Simulation summary

Compound & System & Functional & Remark & Result \\
\hline
bare tungsten(110) & reaction HfCl4 → HfCl3* + Cl* at a full inhibitor layer of benzenethiol (bound by PhSH → C6H5* + S* + ½ H2; 2.0 per nm²), less one molecule per cell,, supercell area 1.48 nm², p_gas = 10 Pa & transition-state theory on r2SCAN+rVV10 & not checked against measurements; with estimated vibrations & Arrhenius activation energy of the reaction from the adsorbed state (250 °C) 0.22 eV; log10 of the prefactor of the reaction from the adsorbed state in s⁻¹ (250 °C) 13.1; log10 of the rate constant of the reaction from the adsorbed state in s⁻¹ (250 °C) 11.0; log10 of the reverse rate constant in s⁻¹ (250 °C) 7.1; log10 of the forward rate per site in s⁻¹, ignoring the reverse reaction (250 °C) 4.1 \\
a-Si₃N₄ with 4.3 NH₂/nm² and 4.3 NH/nm² & reaction N-H* + SiH4 → N-SiH3* + H2, supercell area 1.16 nm², p_gas = 10 Pa & transition-state theory on r2SCAN+rVV10 & this method missed its lab check on sticking probabilities; its edge-sharing tetrahedra may be unusually reactive; one patch of a glass that a learned potential made; the saddle may be that of another motion; the slab has a lower form & Arrhenius activation energy of the reaction from the adsorbed state (250 °C) 1.43 eV; log10 of the prefactor of the reaction from the adsorbed state in s⁻¹ (250 °C) 11.0; log10 of the rate constant of the reaction from the adsorbed state in s⁻¹ (250 °C) -2.8; log10 of the reverse rate constant in s⁻¹ (250 °C) -8.3; log10 of the reaction probability per collision (250 °C) -15.0 \\
amorphous SiO₂ film surface with an areal OH density of 4.1/nm² & reaction [C4H7O2]* + MoCl5 → Cl* + [C4H7O2]MoCl4 at a full inhibitor layer of butanoic acid (bound by nPrCOOH + OH* → C4H7O2* + H2O; 3.4 per nm²), supercell area 1.45 nm², p_gas = 10 Pa & transition-state theory on r2SCAN+rVV10 & not checked against measurements; an unconfirmed saddle; one patch of a glass that a learned potential made; the slab has a lower form; with estimated vibrations & Arrhenius activation energy of the reaction from the adsorbed state (400 °C) 1.95 eV; log10 of the prefactor of the reaction from the adsorbed state in s⁻¹ (400 °C) 13.2; log10 of the rate constant of the reaction from the adsorbed state in s⁻¹ (400 °C) -1.4; log10 of the reverse rate constant in s⁻¹ (400 °C) 0.6; log10 of the reaction probability per collision (400 °C) -9.9 \\
amorphous HfO₂ film surface with an areal OH density of 6.7/nm² & reaction WCl5 → WCl4* + Cl*, supercell area 1.19 nm², p_gas = 10 Pa & transition-state theory on ωB97M-V//r2SCAN+rVV10 & r2SCAN+rVV10 missed its lab check on sticking probabilities; a higher saddle may lie on the way; includes a rearrangement of the surface; one patch of a glass that a learned potential made; other bonds change too & Arrhenius activation energy of the reaction from the adsorbed state (250 °C) 0.41 eV; log10 of the rate constant of the reaction from the adsorbed state in s⁻¹ (250 °C) 7.9; log10 of the forward rate per site in s⁻¹, ignoring the reverse reaction (250 °C) 4.1 \\
bare ruthenium(0001) & reaction Hf(OiPr)4 → C12H27HfO4* + H* (by C-H scission; Hf(OiPr)4 = tetraisopropoxohafnium), supercell area 1.57 nm², p_gas = 10 Pa & transition-state theory on r2SCAN+rVV10 & this method missed its lab check on sticking probabilities; with estimated vibrations & Arrhenius activation energy of the reaction from the adsorbed state (250 °C) 0.61 eV; log10 of the prefactor of the reaction from the adsorbed state in s⁻¹ (250 °C) 13.8; log10 of the rate constant of the reaction from the adsorbed state in s⁻¹ (250 °C) 7.9; log10 of the reverse rate constant in s⁻¹ (250 °C) 4.9; log10 of the reaction probability per collision (250 °C) 0.0 \\